Ca2ZnN (Cmcm) | r2SCAN meta-GGA | G-modulus 15 GPa | E 40 GPa
CaB2C2(001) slab (I4/mcm) | r2SCAN+rVV10 (remark: may be polar) | surface energy per unit area 2.05 J/m^2
CuBSeS (Cc) | r2SCAN meta-GGA | G-modulus 61 GPa | E 154 GPa
NdPt2In7 (I4/mmm) | r2SCAN+rVV10 | D_calc 9.66 g/cm3 | energy above the convex hull of competing phases -16 meV/atom | density of states at the Fermi level 0.29 per eV per atom